Computed values

Crystal, System, Functional, Remark, Result
a Si vacancy near the interface of SiO2 on relaxed Si0.75Ge0.25(001), "7.9 Å into the Si0.75Ge0.25 from interface 1, at a site bonded to 1 Ge + 3 Si", DFT-r2SCAN, one site in one model; one charge is only metastable; the same calculation in HSE06 missed its lab check, thermodynamic charge transition level ε(+2/+1) referenced to the Si0.75Ge0.25 valence band maximum -0.44 eV; thermodynamic charge transition level ε(+1/0) referenced to the Si0.75Ge0.25 valence band maximum -0.14 eV
near-interfacial O_i defect in a heterostructure of HfO2/SiO2 on Si0.75Ge0.25(001) epitaxially strained to Si, "0.0 Å into the Si0.75Ge0.25 from interface 1, the upper (001) face of Si0.75Ge0.25 against SiO2, bonded to 2 Si at charge 0, bonded to 2 Si at charge -2", HISS, one site in one model; one charge is only metastable; its rebonding leaves an atom further out short of a bond; not converged with the cell's size; the same calculation in HSE06 missed its lab check, thermodynamic charge transition level ε(-1/-2) referenced to the Si0.75Ge0.25 valence band maximum 1.31 eV